We ran r²SCAN on SrGe$_{2}$O$_{4}$ (space group P2$_{1}$/c) and found that its ΔH$_{f}$ is -2.15 eV/atom.

When NiAs-type chromium monotelluride is calculated with r²SCAN, the mass density is 6.28 g/cm^3, the formation energy with respect to competing phases is 30 meV atom⁻¹, the E$_{coh}$ is 3.25 eV/atom and the density of states at the Fermi level is 0.38 per eV per atom.

We ran r²SCAN on the (112) surface of WFeB (space group Pnma) and found that its vacuum work function is 4.72 eV.

We ran r²SCAN on InNb$_{2}$N$_{3}$ (space group P$\bar{6}$m2) (spin polarisation off) and found that its ΔH$_{f}$ is -0.75 eV/atom.

We ran r2SCAN+DMFT at 600 K with a fixed double counting, paramagnetic on manganese monoboride (space group Cmcm) and found that its band gap of the paramagnetic state from DMFT is 0.0 eV and its max. local √⟨m_z²⟩ (DMFT) is 2.17 μB. Measurements on MnB (Pnma) find a band gap of 0 eV (a metal, no gap).

When Ba$_{2}$La$_{2}$Ti$_{4}$H$_{3}$O$_{9}$ (space group P6$_{3}$/mmc) is calculated with r²SCAN, the total magnetic moment per atom is 0.05 μ_B/atom.

When ScGaSiO$_{5}$ (space group P$\bar{1}$) is calculated with r²SCAN, the ΔH$_{f}$ is -2.95 eV/atom.

We ran r2SCAN+rVV10 on CrP$_{2}$N$_{5}$ (space group C2/m) and found that its total magnetic moment per atom is 0.00 μ_B/atom.

When TiNb$_{3}$Fe$_{4}$Al$_{16}$ (space group P4/mmm) is calculated with r²SCAN, the mass density is 4.62 g/cm^3, the formation energy with respect to competing phases is 29 meV atom⁻¹, the E$_{coh}$ is 4.54 eV/atom and the density of states at the Fermi level is 0.34 per eV per atom.

We ran r2SCAN+rVV10 on KFe$_{2}$S$_{3}$ (space group Cmcm) and found that its maximum local magnetic moment is 3.04 μB, its μ$_{0M}$ is 0.00 T and its energy of the lowest non-ferromagnetic order relative to the ferromagnetic state is -540 meV per magnetic atom.

We ran r2SCAN+rVV10 on NbMoMn$_{3}$P$_{5}$ (space group P2$_{1}$/m) and found that its mass density is 5.98 g/cm^3, its formation energy with respect to competing phases is 20 meV atom⁻¹, its E$_{coh}$ is 4.80 eV/atom and its density of states at the Fermi level is 0.42 per eV per atom.

We ran r²SCAN on BaRu$_{2}$O$_{5}$ (space group Cmmm) and found that its mass density is 7.04 g/cm^3, its formation energy with respect to competing phases is 112 meV atom⁻¹ and its E$_{coh}$ is 5.22 eV/atom.

When MoAl$_{4}$C$_{3}$ (space group P6$_{3}$/mmc) is calculated with r²SCAN, the mass density is 4.02 g/cm^3, the formation energy with respect to competing phases is 184 meV atom⁻¹, the E$_{coh}$ is 5.41 eV/atom and the density of states at the Fermi level is 0.19 per eV per atom.

When V$_{4}$SiAs$_{4}$ (space group P2$_{1}$/m) is calculated with r2SCAN+rVV10, the maximum local magnetic moment is 1.43 μB, the μ$_{0M}$ is 0.00 T and the magnitude of the spin polarization at the Fermi level is 15 %.

We ran HSE06 on NaCdOF (space group P4/mmm) and found that its theoretical smallest valence-to-conduction band separation at the same k-point is 3.34 eV and its theoretical electronic band gap E$_{g}$ with SOC included is 1.57 eV.

We ran r²SCAN on AlGe (space group P4/mmm) and found that its theoretical bandgap is 0.00 eV.